First-principles data

Q: What does r²SCAN ΔSCF give for a Zn atom (neighbours O at 1.95, 1.97 and 2.00 Å; H at 1.63 Å; nearest metal Ga at 2.83 Å; 1.63 Å from the defect) at an O vacancy holding two H (charge 0; as two H on metals; the missing O was bonded to 1 In, 1 Ga and 1 Zn; nearest metals Ga at 1.8 Å, Zn at 2.2 Å, In at 2.3 Å, Zn at 2.8 Å and Ga at 3.6 Å) in amorphous InGaZnO4 (remark: not checked against measurements; a learned potential made the glass; includes a lasting rearrangement of the glass)?
A: The ΔEB(Zn 2p) with respect to the pristine-film Zn average is 0.20 eV.